We ran PBE+D3(BJ) on O substituting for N in Ge3N4 in I-43d (1 in 16) and found that its substitution energy is -0.47 eV. When a P-for-Si substitution (PSi) (site 4 of 9) in ordered Ge0.5Si4.5C2 in Cm, No. 8 (site fraction 1/18) is calculated with r2SCAN, the substitution energy is 0.04 eV. We ran PBE on O substituting for C in TaWC in P3m1 (1 in 9) (remark: doubtful: it includes the strain energy of another functional's geometry) and found that its substitution energy is 0.05 eV. We ran r2SCAN on a Co-for-Si substitution (CoSi) (site 4 of 5) in SnSi13 in R3, No. 146 (site fraction 1/26) and found that its substitution energy is 1.87 eV. We ran PBE on Si substituting for As in Ag3AsS3 in R3c (1 in 4) (remark: doubtful: it includes the strain energy of another functional's geometry) and found that its substitution energy is 0.17 eV. When Hg substituting for Ga in GaAlP2 in P-4m2 (1 in 8) is calculated with PBEsol (remark: doubtful), the substitution energy is 1.87 eV. When a Fe-for-Pt substitution (FePt) (next to 6 Te) in PtSeTe in P-3m1, No. 164 (site fraction 1/8) is calculated with LDA (remark: doubtful: it includes the strain energy of another functional's geometry), the substitution energy is 0.80 eV. When a Sb-for-Ge substitution (SbGe) in GeSi2O6 in C2, No. 5 (site fraction 1/4) is calculated with MACE-MPA-0 (machine-learned potential), the substitution energy is 2.47 eV. When a Cl-for-O substitution (ClO) in Ge2CO2 in I-4m2, No. 119 (-0.5% biaxial strain in the (001) plane (indexed on the ordered cell), 1 in 10) is calculated with PBE+D3(BJ), the substitution energy is 2.54 eV. When a C-for-N substitution (CN) (site 1 of 2) in β-NaFeO2-type magnesium silicon nitride (site fraction 1/16) is calculated with LDA (remark: doubtful: it includes the strain energy of another functional's geometry), the substitution energy is 5.29 eV. We ran SevenNet-0 (machine-learned potential) on a Sc-for-Hf substitution (ScHf) in InHf3N4 in Pm-3m, No. 221 (site fraction 1/24) and found that its substitution energy is -0.90 eV. We ran PBE on a Ge-for-Al substitution (GeAl) in Al2YLaO6 in Imm2, No. 44 (site fraction 1/8) and found that its substitution energy is 6.58 eV.